crystal; system; functional; remark; vacuum level difference between the polar faces (positive minus negative) [eV]
unsupported 6-cation-layer (001) slab cleaved from ferroelectric o-ZrO2 (Pca21); polar axis [001], 1 HCl added to each side of the 27 Å² surface cell, positive and negative refer to the as-cut polarization; LDA on r2SCAN+rVV10 geometries; "not checked against measurements; the film left that phase as it relaxed, and what it became depends on the search; sensitive to the arrangement of H"; 0.83